compound & space group & theory & result \\
\hline
PRhTh & P6$_{3}$/mmc & r2SCAN meta-GGA & mean Th Bader volume 20.7 Å³; mean Rh Bader volume 19.4 Å³; mean P Bader volume 19.0 Å³ \\
AsBrCa$_{4}$Te$_{2}$ & P2/m & r2SCAN+rVV10 & mean Ca Bader volume 14.7 Å³; mean As Bader volume 43.8 Å³; mean Te Bader volume 48.0 Å³; mean Br Bader volume 38.3 Å³ \\
Cl$_{4}$FeK$_{2}$ & P2$_{1}$ & r2SCAN+U+rVV10 & mean K Bader volume 21.2 Å³; mean Fe Bader volume 13.1 Å³; mean Cl Bader volume 35.2 Å³ \\
IrPd$_{2}$Rh$_{5}$ & I4/mmm & r2SCAN meta-GGA & mean Rh Bader volume 13.7 Å³; mean Ir Bader volume 14.9 Å³; mean Pd Bader volume 14.6 Å³ \\
AlSe$_{4}$V$_{2}$ & Fd$\bar{3}$m & r2SCAN meta-GGA & mean Al Bader volume 6.6 Å³; mean V Bader volume 11.2 Å³; mean Se Bader volume 30.1 Å³ \\
F$_{8}$In$_{2}$Sr & C2/m & r2SCAN meta-GGA & mean Sr Bader volume 16.0 Å³; mean In Bader volume 10.5 Å³; mean F Bader volume 12.1 Å³ \\
SrZnSb2 & P4/nmm & r2SCAN+rVV10 & mean Sr Bader volume 20.1 Å³; mean Zn Bader volume 16.8 Å³; mean Sb Bader volume 36.5 Å³ \\
In$_{2}$MoO$_{10}$Te$_{2}$ & P2$_{1}$/c & r2SCAN+rVV10 & mean In Bader volume 11.7 Å³; mean Mo Bader volume 9.9 Å³; mean Te Bader volume 15.7 Å³; mean O Bader volume 13.6 Å³ \\
SmPd2Al3 & P6/mmm & r2SCAN meta-GGA & mean Sm Bader volume 18.8 Å³; mean Pd Bader volume 25.4 Å³; mean Al Bader volume 12.4 Å³ \\
BaFeK$_{2}$O$_{4}$ & I$\bar{4}$ & r2SCAN+U & mean K Bader volume 19.6 Å³; mean Ba Bader volume 25.6 Å³; mean Fe Bader volume 10.3 Å³; mean O Bader volume 17.5 Å³ \\
Ga$_{10}$La$_{3}$Pd & Pmmm & r2SCAN meta-GGA & mean La Bader volume 23.6 Å³; mean Pd Bader volume 19.9 Å³; mean Ga Bader volume 20.3 Å³ \\
SrAuZn & C2/m & r2SCAN meta-GGA & mean Sr Bader volume 19.5 Å³; mean Au Bader volume 31.0 Å³; mean Zn Bader volume 21.2 Å³ \\
Ag$_{5}$Ga$_{2}$Zn & Immm & r2SCAN meta-GGA & mean Ag Bader volume 18.4 Å³; mean Zn Bader volume 13.2 Å³; mean Ga Bader volume 16.1 Å³ \\
CsFeScSe$_{3}$ & Cmcm & r2SCAN+rVV10 & mean Cs Bader volume 36.5 Å³; mean Fe Bader volume 13.3 Å³; mean Sc Bader volume 10.8 Å³; mean Se Bader volume 34.4 Å³ \\
LiPdTlZr & F$\bar{4}$3m & r2SCAN meta-GGA & mean Li Bader volume 3.4 Å³; mean Zr Bader volume 16.6 Å³; mean Pd Bader volume 23.4 Å³; mean Tl Bader volume 26.7 Å³ \\
AlIn$_{3}$Pt$_{2}$Sc$_{2}$ & Cm & r2SCAN meta-GGA & mean Sc Bader volume 12.4 Å³; mean Pt Bader volume 28.8 Å³; mean In Bader volume 22.2 Å³; mean Al Bader volume 9.0 Å³ \\
As$_{2}$EuPa & R$\bar{3}$m & r2SCAN+rVV10 & mean Eu Bader volume 20.2 Å³; mean Pa Bader volume 22.1 Å³; mean As Bader volume 31.0 Å³ \\
GeN$_{4}$Sr$_{4}$ & P2$_{1}$/c & r2SCAN meta-GGA & mean Sr Bader volume 19.0 Å³; mean Ge Bader volume 10.2 Å³; mean N Bader volume 19.6 Å³ \\
Ti2Mn4Ge3C3 & C2/c & r2SCAN meta-GGA & mean Ti Bader volume 8.9 Å³; mean Mn Bader volume 9.9 Å³; mean Ge Bader volume 18.7 Å³; mean C Bader volume 11.1 Å³ \\
layered Li$_{2}$MnO$_{3}$ & C2/m & r2SCAN+U & mean Li Bader volume 2.8 Å³; mean Mn Bader volume 6.5 Å³; mean O Bader volume 12.4 Å³ \\
BiLa$_{4}$NSn & Cmcm & r2SCAN+rVV10 & mean La Bader volume 25.5 Å³; mean Sn Bader volume 46.7 Å³; mean Bi Bader volume 47.3 Å³; mean N Bader volume 15.4 Å³ \\
Ba3YMo2O9 & Cm & r2SCAN+U & mean Ba Bader volume 22.3 Å³; mean Y Bader volume 11.7 Å³; mean Mo Bader volume 9.8 Å³; mean O Bader volume 13.2 Å³ \\
Pd8Sn2Bi & Immm & r2SCAN meta-GGA & mean Pd Bader volume 17.3 Å³; mean Sn Bader volume 16.1 Å³; mean Bi Bader volume 19.0 Å³ \\
Au$_{2}$CuPt & R3m & r2SCAN meta-GGA & mean Pt Bader volume 16.9 Å³; mean Cu Bader volume 11.2 Å³; mean Au Bader volume 17.1 Å³ \\
AlCa$_{2}$Rh$_{3}$ & R$\bar{3}$m & r2SCAN meta-GGA & mean Ca Bader volume 12.8 Å³; mean Rh Bader volume 24.0 Å³; mean Al Bader volume 8.9 Å³ \\
Ag$_{2}$Ca$_{5}$Cu & Pbam & r2SCAN meta-GGA & mean Ca Bader volume 17.7 Å³; mean Cu Bader volume 47.3 Å³; mean Ag Bader volume 49.0 Å³ \\
Ag$_{3}$CuSr$_{2}$ & Fmmm & r2SCAN meta-GGA & mean Sr Bader volume 20.4 Å³; mean Cu Bader volume 23.8 Å³; mean Ag Bader volume 29.6 Å³ \\
nitrate of potash phase IV & - & r2SCAN meta-GGA & mean K Bader volume 19.3 Å³; mean N Bader volume 6.1 Å³; mean O Bader volume 15.6 Å³ \\
Ca3Zn4Ga4 & Immm & r2SCAN meta-GGA & mean Ca Bader volume 14.5 Å³; mean Zn Bader volume 20.6 Å³; mean Ga Bader volume 24.7 Å³ \\
As$_{4}$La$_{2}$Pd$_{3}$Ru & P$\bar{4}$m2 & r2SCAN meta-GGA & mean La Bader volume 21.5 Å³; mean Ru Bader volume 19.2 Å³; mean Pd Bader volume 18.6 Å³; mean As Bader volume 19.0 Å³ \\
CuO$_{14}$S$_{2}$Sm$_{2}$Te$_{2}$ & P$\bar{1}$ & r2SCAN+U & mean Sm Bader volume 15.1 Å³; mean Cu Bader volume 8.9 Å³; mean Te Bader volume 18.3 Å³; mean S Bader volume 3.5 Å³; mean O Bader volume 14.8 Å³ \\
AuPd$_{2}$Pt$_{9}$ & P4/mmm & r2SCAN meta-GGA & mean Pd Bader volume 13.5 Å³; mean Pt Bader volume 15.8 Å³; mean Au Bader volume 15.4 Å³ \\